- polar Pca2₁ phase of ZrO2 with 3.12 cat.% La and 3.12 cat.% Nb, stress-free, one quasi-random Zr30LaNbO64 cell: HSE06 on r²SCAN+rVV10 geometries (remark: not checked against measurements) computed bandgap energy (counting any defect levels) 4.6 eV
- TiO2 (anatase), (001) film clamped to the lattice of CaRuO3, space group I41/amd: G0W0@PBEsol on r²SCAN+rVV10 geometries (remark: not checked against measurements) computed bandgap energy 3.8 eV